Simulation summary

At the r2SCAN level, La2Nb12W3O37 (C2/m) (remark: the magnetic order is undecided) shows a net magnetization of 0.05 μB per atom. At the r2SCAN+rVV10 level, K3NaMg2Si2O8 (C2) shows a net magnetization of 0.00 μB per atom. At the r2SCAN level, YHfN2 (Pmmn) shows a net magnetization of 0.00 μB per atom. According to r2SCAN, MgZnSb2 (Pca21) has a net magnetization of 0.00 μB per atom.